When monoclinic NbY2NaO6 (P2_1/c, monoclinic) is calculated with DFT-r2SCAN, the formation energy is -3.29 eV per atom.

When trigonal NiCoSb2 (P-3m1, trigonal) is calculated with r2SCAN+rVV10, the formation energy is -0.16 eV per atom.

When cubic AlScF6 (Fm-3m, cubic) is calculated with DFT-r2SCAN, the formation energy is -4.07 eV per atom.

When Zr2As (P63/mmc) is calculated with DFT-r2SCAN, the formation energy is -0.73 eV per atom.

When monoclinic BeCN2 (Pc, monoclinic) is calculated with DFT-r2SCAN, the formation energy is -0.59 eV per atom.

When monoclinic InMnCuSe3 (Cm, monoclinic) is calculated with DFT-r2SCAN, the formation energy is -0.67 eV per atom.

We ran r2SCAN+rVV10 on monoclinic Ti2CrMn2N5 (Cm, monoclinic) and found that its formation energy is -1.21 eV per atom.

We ran DFT-r2SCAN on tetragonal FeMgF6 (P4_2nm, tetragonal) and found that its formation energy is -2.78 eV per atom.

We ran r2SCAN+rVV10 on RbBiS2 (R-3m) and found that its formation energy is -0.93 eV per atom.

When LiVO3 (R3c) is calculated with DFT-r2SCAN, the formation energy is -2.50 eV per atom.

When rhombohedral Cd3K2Cl8 (R-3m, rhombohedral) is calculated with r2SCAN+rVV10, the formation energy is -1.70 eV per atom.

We ran PBE+U on orthorhombic Rb3CrO7C2 (Cmmm, orthorhombic) and found that its formation energy is -1.97 eV per atom.

When tetragonal MoTaO4 (I4_1md, tetragonal) is calculated with DFT-HSE06, the formation energy is -2.42 eV per atom.

We ran DFT-PBE on tetragonal SnRh2Y2 (P4/mbm, tetragonal) and found that its formation energy is -0.80 eV per atom.

We ran DFT-r2SCAN on hexagonal Ga4Ni4La8I3 (P-6m2, hexagonal) and found that its formation energy is -0.81 eV per atom.

When Ta3C2 (C2/m) is calculated with DFT-PBE, the formation energy is -0.64 eV per atom.